First-principles data

MgNiGa2 [Cmcm] by r²SCAN → nickel 3d occupation number per atom 9.0, occupied Ni 3d band center relative to the Fermi level -2.06 eV, gallium 4s occupation number per atom 1.2, occupied Ga 4s band center relative to the Fermi level -6.63 eV, gallium 4p occupation number per atom 2.6, occupied Ga 4p band center relative to the Fermi level -3.59 eV
ScCoPdAl [F-43m, no. 216] by r²SCAN → aluminum 3p occupation number per atom 2.6, occupied Al 3p band center relative to the Fermi level -2.98 eV
C12H23N2P [Cmc21] by r2SCAN+rVV10 → carbon 2p occupation number per atom 3.0, mean energy of the filled carbon 2p states measured from the valence band edge -4.63 eV, hydrogen 1s occupation number per atom 0.6, mean energy of the filled hydrogen 1s states measured from the valence band edge -4.74 eV, phosphorus 3p occupation number per atom 2.7, mean energy of the filled phosphorus 3p states measured from the valence band edge -2.26 eV
HfAgGa [P-6m2, no. 187] by r²SCAN → gallium 4p occupation number per atom 2.6, occupied Ga 4p band center relative to the Fermi level -2.98 eV
K5Pb2F13 [C2/m, no. 12] by r²SCAN → potassium 3p occupation number per atom 6.0, mean energy of the filled potassium 3p states measured from the valence band edge -9.15 eV, lead 6s occupation number per atom 0.8, mean energy of the filled lead 6s states measured from the valence band edge -5.79 eV, lead 6p occupation number per atom 0.7, mean energy of the filled lead 6p states measured from the valence band edge -2.66 eV
HfNbSi2As2 [P4mm, no. 99] by r²SCAN → hafnium 5d occupation number per atom 3.2, occupied Hf 5d band center relative to the Fermi level -2.87 eV, niobium 4d occupation number per atom 4.4, occupied Nb 4d band center relative to the Fermi level -2.88 eV, silicon 3p occupation number per atom 2.8, arsenic 4s occupation number per atom 1.6
KMnVCl6 [P312, no. 149] by r2SCAN+U+rVV10 → potassium 3p occupation number per atom 6.0, mean energy of the filled potassium 3p states measured from the valence band edge -12.13 eV, manganese 3d occupation number per atom 5.2, mean energy of the filled manganese 3d states measured from the valence band edge -2.84 eV, vanadium 3d occupation number per atom 3.4, mean energy of the filled vanadium 3d states measured from the valence band edge -2.02 eV
YScZn10 [Pmmm] by r²SCAN → yttrium 4d occupation number per atom 2.9, occupied Y 4d band center relative to the Fermi level -2.20 eV, scandium 3d occupation number per atom 2.2, occupied Sc 3d band center relative to the Fermi level -1.64 eV, zinc 3d occupation number per atom 10, occupied Zn 3d band center relative to the Fermi level -7.81 eV
Sc3In2Ga [P4/mmm, no. 123] by r²SCAN → scandium 3d occupation number per atom 1.9, occupied Sc 3d band center relative to the Fermi level -1.57 eV, indium 5s occupation number per atom 1.1, occupied In 5s band center relative to the Fermi level -5.94 eV, indium 5p occupation number per atom 2.4, occupied In 5p band center relative to the Fermi level -2.60 eV
FrGeF5 [Imma, no. 74] by r²SCAN → germanium 4s occupation number per atom 0.5, mean energy of the filled germanium 4s states measured from the valence band edge -6.74 eV, germanium 4p occupation number per atom 0.7, mean energy of the filled germanium 4p states measured from the valence band edge -3.70 eV, fluorine 2p occupation number per atom 5.6, mean energy of the filled fluorine 2p states measured from the valence band edge -1.68 eV
Ba3Ga3TaSi2O14 (barium tantalum gallium silicate) [P321, no. 150] by r²SCAN → barium 5p occupation number per atom 5.9, mean energy of the filled barium 5p states measured from the valence band edge -9.86 eV, gallium 4s occupation number per atom 0.5, mean energy of the filled gallium 4s states measured from the valence band edge -5.70 eV, gallium 4p occupation number per atom 0.8, mean energy of the filled gallium 4p states measured from the valence band edge -3.39 eV
Sc4AsP2Se [P2/m, no. 10] by r²SCAN → scandium 3d occupation number per atom 1.8, occupied Sc 3d band center relative to the Fermi level -3.24 eV, arsenic 4s occupation number per atom 1.6, occupied As 4s band center relative to the Fermi level -11.20 eV, arsenic 4p occupation number per atom 4.1, occupied As 4p band center relative to the Fermi level -3.02 eV
Sr2CeUO6 [P21/c] by r2SCAN+U → cerium 5d occupation number per atom 1.2, mean energy of the filled cerium 5d states measured from the valence band edge -4.96 eV, cerium 4f occupation number per atom 1.2, mean energy of the filled cerium 4f states measured from the valence band edge -0.43 eV, uranium 6d occupation number per atom 1.7, mean energy of the filled uranium 6d states measured from the valence band edge -5.42 eV
PrZnSbO [P4/nmm, no. 129] by r²SCAN → antimony 5p occupation number per atom 4.4, mean energy of the filled antimony 5p states measured from the valence band edge -2.73 eV, oxygen 2p occupation number per atom 4.8, mean energy of the filled oxygen 2p states measured from the valence band edge -4.38 eV
UI2Br2 [C2/c] by r2SCAN+rVV10 → uranium 6d occupation number per atom 2.3, uranium 5f occupation number per atom 2.9, mean energy of the filled uranium 5f states measured from the valence band edge -0.68 eV, iodine 5p occupation number per atom 5.1, mean energy of the filled iodine 5p states measured from the valence band edge -1.50 eV, bromine 4p occupation number per atom 5.2
Ba6Ag5Ga [Immm, no. 71] by r²SCAN → barium 5p occupation number per atom 6.0, occupied Ba 5p band center relative to the Fermi level -14.29 eV, silver 4d occupation number per atom 9.9, occupied Ag 4d band center relative to the Fermi level -4.83 eV, gallium 4s occupation number per atom 1.7, occupied Ga 4s band center relative to the Fermi level -5.53 eV
BaBiBSe4 [C2/m, no. 12] by r2SCAN+rVV10 → barium 5p occupation number per atom 6.0, mean energy of the filled barium 5p states measured from the valence band edge -12.61 eV, bismuth 6s occupation number per atom 1.9, mean energy of the filled bismuth 6s states measured from the valence band edge -10.33 eV, bismuth 6p occupation number per atom 2.3, boron 2p occupation number per atom 2.3
DyNiP [P63/mmc, no. 194] by r²SCAN → dysprosium 5d occupation number per atom 2.2, nickel 3d occupation number per atom 8.9, occupied Ni 3d band center relative to the Fermi level -2.08 eV, phosphorus 3p occupation number per atom 3.9, occupied P 3p band center relative to the Fermi level -3.95 eV
FeGeOTe [P4/nmm, no. 129] by r²SCAN → oxygen 2p occupation number per atom 5.2, occupied O 2p band center relative to the Fermi level -5.10 eV, tellurium 5s occupation number per atom 1.8, occupied Te 5s band center relative to the Fermi level -11.71 eV, tellurium 5p occupation number per atom 4.1, occupied Te 5p band center relative to the Fermi level -3.42 eV
BaLaMg2Rh [P4/mmm, no. 123] by r²SCAN → rhodium 4d occupation number per atom 8.6, occupied Rh 4d band center relative to the Fermi level -2.59 eV
GdIn [P4/mmm, no. 123] by r²SCAN → gadolinium 5d occupation number per atom 2.2, occupied Gd 5d band center relative to the Fermi level -1.76 eV, gadolinium 4f occupation number per atom 7.0, occupied Gd 4f band center relative to the Fermi level -5.54 eV, indium 5s occupation number per atom 1.1, occupied In 5s band center relative to the Fermi level -5.52 eV
La2MgPd4As3 [P-4m2, no. 115] by r²SCAN → arsenic 4s occupation number per atom 1.6, occupied As 4s band center relative to the Fermi level -11.56 eV, arsenic 4p occupation number per atom 3.7, occupied As 4p band center relative to the Fermi level -3.62 eV
Pt2ZnAl [P4/mmm, no. 123] by r²SCAN → platinum 5d occupation number per atom 9.1, occupied Pt 5d band center relative to the Fermi level -4.28 eV, zinc 3d occupation number per atom 10, occupied Zn 3d band center relative to the Fermi level -7.83 eV, aluminum 3p occupation number per atom 2.3, occupied Al 3p band center relative to the Fermi level -5.43 eV
BaCaYSbO6 [F-43m, no. 216] by r²SCAN → barium 5p occupation number per atom 5.9, mean energy of the filled barium 5p states measured from the valence band edge -10.52 eV, yttrium 4d occupation number per atom 1.4, mean energy of the filled yttrium 4d states measured from the valence band edge -2.58 eV, antimony 5s occupation number per atom 0.6, mean energy of the filled antimony 5s states measured from the valence band edge -7.23 eV